Computed values

1. hexagonal V2RuN (space group P6_3/mmc, #194): DFT-r2SCAN V 3d orbital occupancy per atom 3.7, occupied V 3d band center relative to the Fermi level -2.75 eV, Ru 4d orbital occupancy per atom 7.2, occupied Ru 4d band center relative to the Fermi level -2.74 eV, N 2p orbital occupancy per atom 4.1, occupied N 2p band center relative to the Fermi level -6.68 eV